Ni2Al2Ge2O9 (P-3c1)
functional: r2SCAN+U
G-modulus: 126 GPa
Young's modulus E: 322 GPa

TiO2 (C2/m)
functional: B3LYP
high-frequency dielectric constant ε∞: 4.01
min ω_opt(Γ): -27 1/cm
highest phonon frequency at Γ with the non-analytical term correction: 873 1/cm
experiment: TiO2 (rutile, P42/mnm): electronic permittivity = 7.37 (weighted mean over directions)

CdSe (Fm-3m)
functional: r2SCANh
ε(0): 37.2
experiment: CdSe (P63mc): static permittivity = 10.2 (300 K)

scheelite LiLuF4, temperature: 300
functional: Boltzmann equation in the hybrid HSE06
κl,avg (HSE06, T = 300 K): 4.8 W m⁻¹ K⁻¹
HSE06 Boltzmann-transport lattice thermal conductivity κl along the poorest-conducting direction at room temperature: 4.45 W m⁻¹ K⁻¹
ratio of κL along the most conductive direction to that along the least conductive at room temperature (Boltzmann transport, HSE06): 1.22
average phonon linewidth as a percentage of frequency at room temperature from a BTE calculation at the HSE06 level: 2.50 %
fractional contribution of the wave-like channel to κph at room temperature (BTE, HSE06 force constants): 9.42 %
experiment: thermal conductivity = 6 W/(m K) (scheelite, 300 K)

Sc6Fe16Ga7Si (Fm-3m)
functional: r2SCAN, Reuss's bound at 300 K
r2SCAN Reuss-averaged bulk modulus at room temperature: 108.1 GPa

Hf3ZrTa4Nb8 (Pm-3m)
functional: DFT-PBEsol
G-modulus: 36 GPa
Young's modulus E: 101 GPa

Sc7Se6S (R-3)
functional: DFT-r2SCAN
calculated density: 4.85 g/cc
decomposition energy ΔEd (compound minus competing phases): 25 meV/atom
density of states at the Fermi level: 0.39 per eV per atom

Mg2ZnAs2 (Fdd2), carriers: both
functional: DFT-HSE06
smallest principal electron effective mass (HSE06): 0.25 mₑ
me* (HSE06, heaviest direction): 0.44 mₑ
assured HSE06 electron DOS effective mass: 0.31 mₑ
n-type Fermi surface complexity factor Nv*K* from HSE06: 1
assured Nv*K* for electrons (HSE06): 1
smallest HSE06 direct gap between the first and second conduction bands near the band edge: 0.90 eV

(30-34)-oriented Zr6BeB11 surface (P-62m)
functional: DFT-r2SCAN
work function Φ: 3.75 eV

Te7Se2 (P2/c)
functional: DFT-r2SCAN
magnetic moment per atom: 0.00 Bohr magnetons per atom

LiSc2Ag (F-43m)
functional: DFT-r2SCAN
incompressibility: 55 GPa

CsTi2V3O12 (R-3c), temperature: 300
functional: r2SCAN+U
lattice thermal conductivity along the most conductive direction at room temperature (BTE, r2SCAN+U): 1.81 W m⁻¹ K⁻¹
average lattice thermal conductivity of the isotopically pure crystal at room temperature (BTE, r2SCAN+U): 1.59 W m⁻¹ K⁻¹
relative weight of four-phonon processes in the scattering of heat-conducting phonons at room temperature (r2SCAN+U Boltzmann transport): 22.6 %
phonon mean free path at 50% cumulative lattice thermal conductivity at room temperature (BTE, r2SCAN+U): 1.8 nm
r2SCAN+U phonon thermal conductivity in the a direction at room temperature from Boltzmann transport theory: 1.48 W m⁻¹ K⁻¹
lattice contribution to the thermal conductivity along b at room temperature (Peierls–Boltzmann equation, r2SCAN with a Hubbard U correction): 1.48 W m⁻¹ K⁻¹

TaVO4 (I4_1md)
functional: r2SCAN+U
site magnetic moment (max.): 1.54 Bohr magnetons
μ_0M_s: 0.00 T
E(lowest non-FM order) − E(FM): -17.8 meV per magnetic atom

CuCoSe2S2 (P2_1/c)
functional: DFT-r2SCAN
calculated E_gap: 0.00 eV

(100)-oriented Cs2RuOs(CN)6 surface (Fm-3m)
functional: r2SCAN+rVV10
remark: may be polar
surface energy σ: 0.73 J/m^2

Tl2In2(PO4)2(SO4) (P2_12_12_1)
functional: DFT-HSE06
formation energy per atom: -1.82 eV per atom

Zr7TaN8 (Fm-3m)
functional: PBEsol with the coupling to phonons
Sommerfeld constant γ: 23.16 mJ/(mol K²)

Ni3ZnN (P6_3/mmc)
functional: isotropic Eliashberg theory in r2SCAN
isotropic Migdal–Eliashberg critical temperature: 14.1 K
experiment: Ni3ZnN (perovskite, Pm-3m): superconducting temperature = 3 K (approximate)

La2SbTe3 (P-4m2)
functional: r2SCAN+rVV10
cell volume per atom: 31.5 Å³/atom

MgTi3N4 (I4/mmm)
functional: DFT-r2SCAN
incompressibility: 267 GPa

SrGdTiVO6 (P2_1)
functional: r2SCAN+U, with HSE06's ε∞
ε(0): 45.8

half-Heusler MgCuSn
functional: DFT-r2SCAN
energy width ΔE of the transparent range above the lowest plasmon resonance: 0.05 eV
spectral bandwidth of optical hyperbolicity: 0.00 eV
CIELAB chroma C*ab: 43
lightness in CIE L*a*b* colour space: 55
redness (a*): 31
b*: -29

zinc-blende Ge0.5Si0.5
functional: DFT-HSE06
cell volume per atom: 21.4 Å³/atom

C2O2F6 (C2)
functional: BSE on r2SCAN
O K-edge XLD: 18.07 Mb
redshift of the first oxygen K-edge peak from the conduction band onset by the Bethe-Salpeter equation: 8.1 eV